At the PBEsol on r2SCAN geometries level, the recoil ejection of HfF from the surface of initially bare amorphous HfO2, then modified (added HF: 0.8 per nm²) (kick along the outward normal to the group HfF as a whole, which has 5 Hf-O bonds to the surface and whose Hf lies 2.00 Å below the highest atom, 1.19 nm² cell at 0 K) (remark: not checked against measurements; a learned potential made the glass) shows a neutral HfF removal energy at frozen geometry of 18.96 eV. At the r2SCAN level, the recoil ejection of AlF from the surface of F-modified Al(111) (1.2 F nm⁻² added to the bare surface) (AlF group with 6 Al–Al bonds to the solid and its Al at 1.69 Å below the outermost atom, launched as a whole along the outward normal, 0.83 nm² surface cell, T = 0 K) (remark: this method missed its lab check on differences between elements' cohesive energies) shows a neutral AlF removal energy at frozen geometry of 2.30 eV.